Computed values

| formula | symmetry | system | experiment | functional | remark | result |
|---|---|---|---|---|---|---|
| ordered Mg₀.₂Zn₀.₈Se₀.₈Te₀.₂ | No. 44 | under biaxial strain of -1.2% in the (001) plane | - | DFT-r2SCAN | - | lattice constant a 4.063 Å; lattice constant b 4.064 Å; lattice constant c 29.42 Å; density 4.986 g/cm³; mean distance to the nearest neighbour 2.488 Å; shortest distance from Zn to its first shell of neighbours 2.462 Å |
| UPt₂Si₂ | No. 139 | - | UPt2Si2 (P4/nmm): ordered moment = 1.67 μB (for U) | DFT-r2SCAN | - | largest spin moment on one atom 2.330 μB |
| MgRh₄CoGa₂ | No. 123 | - | - | MACE-MPA-0 (machine-learned potential) | - | volume 14.0 Å³/atom |
| V₆NiPd | No. 200 | - | - | OFR2 | - | volume 12.9 Å³/atom |
| LaAg₂Ga₂ | No. 139 | - | - | DFT-PBEsol | - | formation energy -0.45 eV/atom |
| RuW₃Ni₂Co₂Al₈ | No. 69 | - | - | optB86b-vdW | - | density of states within about 0.4 eV of the Fermi level 0.650 states/eV per atom |
| Z phase (NbCrN) | - | +1% uniaxial deformation along [110] | - | r²SCAN+rVV10 | - | density of states within about 0.2 eV of the Fermi level 0.370 states/eV per atom |
| α-TiPt | - | +4.5% strain along the [010] axis, no transverse cell relaxation | - | SG4 | - | density of states within about 0.2 eV of the Fermi level 1.180 states/eV per atom; mean Fermi velocity 2.731 10⁵ m/s; energy relative to the unstrained cell 32.92 meV/atom; uniaxial stress, positive in tension 14.27 GPa |
| ordered Cs₀.₅Rb₀.₅CuS₀.₅Se₀.₅ | No. 38 | - | - | DFT-HSE06 | - | lattice constant a 5.184 Å; lattice constant b 5.307 Å; lattice constant c 15.06 Å; density 3.658 g/cm³; mean distance to the nearest neighbour 2.625 Å |
| La2AgAs2O | C2/m | - | - | DFT-PBEsol | - | mean distance from the As site to its 2 nearest neighbours 2.566 Å |
| Pt₇Mn₄ | No. 2 | - | - | DFT-r2SCAN | not the ground state | volume 15.1 Å³/atom |
| PdInF₆ | No. 2 | -1.2% uniaxial deformation along [100] | - | SevenNet-0 (machine-learned potential) | - | volume 14.4 Å³/atom |
| Hf₂Sn₃S₂Se₈ | No. 156 | - | - | rev-vdW-DF2 | - | volume 25.2 Å³/atom |
| CoFe₇B₄ | No. 38 | at 3 gigapascals | - | DFT-PBEsol | - | computed band gap 0.00 eV |
| TaTi₅ | No. 191 | - | - | MACE-MPA-0 (machine-learned potential) | - | volume 17.2 Å³/atom |
| HfZr2TiTe8 | P2/m | at 8 GPa | - | TM | - | density of states within about 0.4 eV of the Fermi level 0.360 states/eV per atom |
| 4H-ZnS | P63mc | - | band gap = 3.85 eV (4H) | DFT-HSE06 | - | computed band gap 3.32 eV |
| C6H6N2OS2 | P21 | - | - | DFT (LDA) | doubtful: it includes the strain energy of another functional's geometry | formation energy -0.17 eV/atom |
| Mg₂MnCl₆ | No. 12 | opposite spins on successive (010) layers | - | rMS-RPBEl | - | magnetic moment 0.00 μB/atom |
| AgIn2Bi | R3m | - | - | r²SCAN+D4 | - | density of states within about 0.2 eV of the Fermi level 0.340 states/eV per atom; mean Fermi velocity 10.48 10⁵ m/s |
| Li₂CaPbCl₆ | No. 146 | - | - | PET-OMAD-S (machine-learned potential) | - | bulk modulus 24 GPa |
| Cd₄MnPd₅ | No. 123 | FM ordering | - | DFT-r2SCAN | doubtful: it includes the strain energy of another functional's geometry | formation energy -0.46 eV/atom |
| Zr₃Sc₃Rh₄In₆ | No. 38 | at 8 gigapascals | - | SCAN+rVV10 | - | density of states within about 0.4 eV of the Fermi level 0.510 states/eV per atom |
| HfTi₂Cu₄Si₄ | No. 44 | under biaxial strain of -0.5% in the (010) plane | - | DFT-r2SCAN | - | density of states within about 0.4 eV of the Fermi level 0.487 states/eV per atom; energy relative to the unstrained cell 0.757 meV/atom; mean in-plane stress, positive in tension -1.431 GPa |